{"compound": "Si supercell with 1 B inserted, 3 Si deleted and a net charge of −1 (structure no. 671326)", "method": "PBEsol", "energy difference ΔE with respect to the starting configuration [eV]": -2.25}